Formula; Method; Result
O2 on Ru(0001) at +2% strain, with oxygen at 3/4 ML; PET-MAD (a learned potential); "O2 dissociation barrier 0.00 eV; O2 dissociative adsorption energy -4.87 eV"
O2 on a monolayer of Ru on Re(0001), with oxygen at 3/4 ML; the mean of r2SCAN and BEEF-vdW; "O2 dissociation barrier 0.26 eV; O2 dissociative adsorption energy -3.39 eV; work function before O2 arrives 6.37 eV"
O2 on Co(0001), with oxygen at 3/8 ML, away from the pair; r2SCAN; "O2 dissociation barrier 0.00 eV; O2 dissociative adsorption energy -2.92 eV; work function before O2 arrives 6.13 eV"
O₂ with 3/4 ML coadsorbed oxygen on a Re(0001)-supported Os monolayer at -4.8% strain; PET-MAD (a learned potential); "O2 dissociation barrier 0.00 eV; O2 dissociative adsorption energy -3.85 eV"
O2 on Os(0001) at -4% strain, with oxygen at 1/2 ML; PET-MAD (a learned potential); "O2 dissociation barrier 0.00 eV; O2 dissociative adsorption energy -4.87 eV"